DFT results

formula	system	method	remark	result
V_O–N complex near the a-Al₂O₃/a-InGaZnO₄ interface	2.5 Å into the amorphous InGaZnO4 from interface 2	HISS	one site in one model; a metastable level in HSE06; the glass itself may hold the carrier; includes a wider rearrangement of the stack; the same calculation in HSE06 missed its lab check	defect level (+2/+1) above EV of a-InGaZnO₄ 2.70 eV; defect level (+1/0) above EV of a-InGaZnO₄ 3.35 eV
O vacancy with added N near the amorphous SiO₂/amorphous InGaZnO₄ interface (model 2)	2.3 Å into the amorphous InGaZnO4 from interface 1	HSE06 hybrid DFT	one site in one model; the glass itself may hold the carrier; includes a wider rearrangement of the stack; an unsure charge correction; this method missed its lab check	defect level (+3/+2) above EV of a-InGaZnO₄ 0.92 eV
an O vacancy near the interface of amorphous HfO2 on amorphous InGaZnO4	4.1 Å into the amorphous InGaZnO4 from interface 2, at a site bonded to 1 Ga + 3 In	TASK	one site in one model; the glass itself may hold the carrier; the defect moves or rebonds away from this site; a nearby site is lower; a lower state of another sort isn't counted; a lower structure may be missing; the same calculation in HSE06 missed its lab check	defect level (+2/0) above EV of a-InGaZnO₄ 2.39 eV